Formula, Space group, Method, Result
Ca11GaSb9, "Iba2, no. 45", r2SCAN+rVV10, average atomic basin volume of calcium from Bader analysis 15.4 Å^3; average atomic basin volume of gallium from Bader analysis 21.2 Å^3; average atomic basin volume of antimony from Bader analysis 46.8 Å^3
Cs5AuI4, I4/m, r2SCAN+rVV10, average atomic basin volume of cesium from Bader analysis 42.1 Å^3; average atomic basin volume of gold from Bader analysis 55.0 Å^3; average atomic basin volume of iodine from Bader analysis 63.4 Å^3
CrP4O11, P21/c, r2SCAN+U, average atomic basin volume of chromium from Bader analysis 10.7 Å^3; average atomic basin volume of phosphorus from Bader analysis 2.9 Å^3; average atomic basin volume of oxygen from Bader analysis 16.8 Å^3
VCo2Cu, Fm-3m, DFT (r2SCAN), average atomic basin volume of vanadium from Bader analysis 9.6 Å^3; average atomic basin volume of cobalt from Bader analysis 12.2 Å^3; average atomic basin volume of copper from Bader analysis 11.5 Å^3
TaP, I41md, DFT (r2SCAN), average atomic basin volume of tantalum from Bader analysis 13.9 Å^3; average atomic basin volume of phosphorus from Bader analysis 17.6 Å^3
EuIrAgH6, "F-43m, no. 216", DFT (r2SCAN), average atomic basin volume of europium from Bader analysis 18.2 Å^3; average atomic basin volume of iridium from Bader analysis 16.8 Å^3; average atomic basin volume of silver from Bader analysis 19.1 Å^3; average atomic basin volume of hydrogen from Bader analysis 6.6 Å^3
CsAgRu2O8, "R-3, no. 148", DFT (r2SCAN), average atomic basin volume of cesium from Bader analysis 34.7 Å^3; average atomic basin volume of silver from Bader analysis 16.1 Å^3; average atomic basin volume of ruthenium from Bader analysis 12.3 Å^3; average atomic basin volume of oxygen from Bader analysis 17.0 Å^3
Ca3Al2Sn4, "C2/m, no. 12", DFT (r2SCAN), average atomic basin volume of calcium from Bader analysis 15.8 Å^3; average atomic basin volume of aluminum from Bader analysis 15.1 Å^3; average atomic basin volume of tin from Bader analysis 41.5 Å^3
Ca7Cd3N2, "Cmmm, no. 65", DFT (r2SCAN), average atomic basin volume of calcium from Bader analysis 15.7 Å^3; average atomic basin volume of cadmium from Bader analysis 48.0 Å^3; average atomic basin volume of nitrogen from Bader analysis 21.0 Å^3
CuMnAm2O6, "P21/c, no. 14", r2SCAN+U, average atomic basin volume of copper from Bader analysis 8.8 Å^3; average atomic basin volume of manganese from Bader analysis 6.7 Å^3; average atomic basin volume of americium from Bader analysis 16.4 Å^3; average atomic basin volume of oxygen from Bader analysis 11.3 Å^3
ordered Hg0.25Cd0.75Te, "P-43m, no. 215", r2SCAN+rVV10, average atomic basin volume of mercury from Bader analysis 29.9 Å^3; average atomic basin volume of cadmium from Bader analysis 24.6 Å^3; average atomic basin volume of tellurium from Bader analysis 43.3 Å^3
InNpO4(OH)2, "P-1, no. 2", DFT (r2SCAN), average atomic basin volume of indium from Bader analysis 11.7 Å^3; average atomic basin volume of neptunium from Bader analysis 13.5 Å^3; average atomic basin volume of oxygen from Bader analysis 14.5 Å^3; average atomic basin volume of hydrogen from Bader analysis 2.3 Å^3
CsTlSiTe2S, "C2/m, no. 12", r2SCAN+rVV10, average atomic basin volume of cesium from Bader analysis 39.7 Å^3; average atomic basin volume of thallium from Bader analysis 34.5 Å^3; average atomic basin volume of silicon from Bader analysis 11.3 Å^3; average atomic basin volume of tellurium from Bader analysis 48.4 Å^3; average atomic basin volume of sulfur from Bader analysis 33.1 Å^3
Ta2IrGa3, "P63/mmc, no. 194", DFT (r2SCAN), average atomic basin volume of tantalum from Bader analysis 16.0 Å^3; average atomic basin volume of iridium from Bader analysis 20.6 Å^3; average atomic basin volume of gallium from Bader analysis 12.8 Å^3
Mg2HfPt3, P-3m1, DFT (r2SCAN), average atomic basin volume of magnesium from Bader analysis 5.3 Å^3; average atomic basin volume of hafnium from Bader analysis 12.2 Å^3; average atomic basin volume of platinum from Bader analysis 25.7 Å^3
Ir3Bi2S2, "C2/m, no. 12", DFT (r2SCAN), average atomic basin volume of iridium from Bader analysis 18.6 Å^3; average atomic basin volume of bismuth from Bader analysis 24.3 Å^3; average atomic basin volume of sulfur from Bader analysis 21.2 Å^3
KLaFe(CN)6, P-31c, DFT (r2SCAN), average atomic basin volume of potassium from Bader analysis 21.5 Å^3; average atomic basin volume of lanthanum from Bader analysis 20.4 Å^3; average atomic basin volume of iron from Bader analysis 7.8 Å^3; average atomic basin volume of carbon from Bader analysis 11.0 Å^3; average atomic basin volume of nitrogen from Bader analysis 23.4 Å^3
LaAuN, "P4/nmm, no. 129", DFT (r2SCAN), average atomic basin volume of lanthanum from Bader analysis 18.9 Å^3; average atomic basin volume of gold from Bader analysis 22.2 Å^3; average atomic basin volume of nitrogen from Bader analysis 14.1 Å^3
YbPd3B, Pm-3m, DFT (r2SCAN), average atomic basin volume of ytterbium from Bader analysis 14.8 Å^3; average atomic basin volume of palladium from Bader analysis 18.7 Å^3; average atomic basin volume of boron from Bader analysis 7.2 Å^3
Ba3In8Al3, "C2/m, no. 12", DFT (r2SCAN), average atomic basin volume of barium from Bader analysis 27.9 Å^3; average atomic basin volume of indium from Bader analysis 30.2 Å^3; average atomic basin volume of aluminum from Bader analysis 23.3 Å^3
Sr2Ga, "C2/m, no. 12", DFT (r2SCAN), average atomic basin volume of strontium from Bader analysis 32.9 Å^3; average atomic basin volume of gallium from Bader analysis 52.8 Å^3
Zr12AgZn3, "P4/mmm, no. 123", DFT (r2SCAN), average atomic basin volume of zirconium from Bader analysis 19.6 Å^3; average atomic basin volume of silver from Bader analysis 26.3 Å^3; average atomic basin volume of zinc from Bader analysis 22.8 Å^3
BaScSe3, "C2/m, no. 12", r2SCAN+rVV10, average atomic basin volume of barium from Bader analysis 28.7 Å^3; average atomic basin volume of scandium from Bader analysis 11.2 Å^3; average atomic basin volume of selenium from Bader analysis 35.3 Å^3
C14H10Br2CoN2S2, P2/c, r2SCAN+rVV10, average atomic basin volume of nitrogen from Bader analysis 13.5 Å^3; average atomic basin volume of hydrogen from Bader analysis 6.0 Å^3; average atomic basin volume of cobalt from Bader analysis 12.7 Å^3; average atomic basin volume of carbon from Bader analysis 10.5 Å^3; average atomic basin volume of sulfur from Bader analysis 24.7 Å^3; average atomic basin volume of bromine from Bader analysis 39.5 Å^3
Li2SrNpCl8, "P2/m, no. 10", r2SCAN+U, average atomic basin volume of lithium from Bader analysis 4.0 Å^3; average atomic basin volume of strontium from Bader analysis 19.4 Å^3; average atomic basin volume of neptunium from Bader analysis 18.5 Å^3; average atomic basin volume of chlorine from Bader analysis 35.1 Å^3
C13H16Br2Zr, "P-1, no. 2", r2SCAN+rVV10, average atomic basin volume of zirconium from Bader analysis 13.0 Å^3; average atomic basin volume of carbon from Bader analysis 10.3 Å^3; average atomic basin volume of hydrogen from Bader analysis 6.6 Å^3; average atomic basin volume of bromine from Bader analysis 39.2 Å^3
Y5Ge3S, "P63/mcm, no. 193", DFT (r2SCAN), average atomic basin volume of yttrium from Bader analysis 16.7 Å^3; average atomic basin volume of germanium from Bader analysis 34.9 Å^3; average atomic basin volume of sulfur from Bader analysis 23.2 Å^3
RbCa2NpBr8, "P2/m, no. 10", r2SCAN+U, average atomic basin volume of rubidium from Bader analysis 27.7 Å^3; average atomic basin volume of calcium from Bader analysis 14.6 Å^3; average atomic basin volume of neptunium from Bader analysis 22.5 Å^3; average atomic basin volume of bromine from Bader analysis 43.5 Å^3
OsBe3, I4/mmm, DFT (r2SCAN), average atomic basin volume of osmium from Bader analysis 31.7 Å^3; average atomic basin volume of beryllium from Bader analysis 2.1 Å^3
Zr4TiAg, "P4/mmm, no. 123", DFT (r2SCAN), average atomic basin volume of zirconium from Bader analysis 21.4 Å^3; average atomic basin volume of titanium from Bader analysis 18.4 Å^3; average atomic basin volume of silver from Bader analysis 24.4 Å^3
InCrS3, "Cmc21, no. 36", r2SCAN+rVV10, average atomic basin volume of indium from Bader analysis 17.5 Å^3; average atomic basin volume of chromium from Bader analysis 10.2 Å^3; average atomic basin volume of sulfur from Bader analysis 25.0 Å^3
TaPdAl, "I4mm, no. 107", DFT (r2SCAN), average atomic basin volume of tantalum from Bader analysis 17.9 Å^3; average atomic basin volume of palladium from Bader analysis 19.9 Å^3; average atomic basin volume of aluminum from Bader analysis 8.5 Å^3